Simulation summary

| Crystal | Space group | Method | Result |
|---|---|---|---|
| LiYbSe2 | R-3m | PBEsol | c13 23.39 GPa; c33 73.08 GPa; c44 24.00 GPa; Poisson's ratio (Hill) 0.234; polycrystalline longitudinal sound velocity 3.687 km s⁻¹; polycrystalline transverse sound velocity 2.173 km s⁻¹ |
| MgTlSbBr₆ | P312, no. 149 | PBEsol | c13 12.60 GPa; c33 14.33 GPa; c44 7.53 GPa; Poisson's ratio (Hill) 0.338; polycrystalline longitudinal sound velocity 2.325 km s⁻¹; polycrystalline transverse sound velocity 1.150 km s⁻¹ |
| AlGa₂InSb₄ | P4̄2m, no. 111 | r²SCAN | c13 37.58 GPa; c33 81.40 GPa; c44 37.33 GPa; Poisson's ratio (Hill) 0.258; theoretical Vickers hardness (H_v, empirical model) 4.495 GPa; polycrystalline longitudinal sound velocity 4.183 km s⁻¹ |
| Fe3GaAl2 | P4/mmm | PBEsol | c13 153.0 GPa; c33 272.2 GPa; c44 149.8 GPa; Poisson's ratio (Hill) 0.272; polycrystalline longitudinal sound velocity 6.885 km s⁻¹; polycrystalline transverse sound velocity 3.856 km s⁻¹ |